Li4OI2 (space group I4/mmm) / GGA-PBEsol / ΔHf -1.6 eV per atom
CuIn2SnBi intermetallic (space group P3m1) / r²SCAN / ΔHf 0.1 eV per atom
CaIn3 (space group Pm-3m) / LDA / ΔHf -0.4 eV per atom
TaCuAl intermetallic (space group P4/nmm) / rMS-RPBEl (remark: doubtful: it includes the strain energy of another functional's geometry) / ΔHf -0.1 eV per atom
HfIr2Cu intermetallic (space group I4/mmm) / HSE (remark: doubtful: it includes the strain energy of another functional's geometry) / ΔHf -0.6 eV per atom
Ag1 Al2 Ga1 Ir2 Ti3 (space group Amm2) / GAM / ΔHf -0.5 eV per atom
cadmium zinc sulfide (Cd2Zn5S7) (space group R3m) / GGA-PBEsol / ΔHf -0.8 eV per atom
Ni2 O7 P1 V1 (space group Cm) / r²SCAN / ΔHf -2.0 eV per atom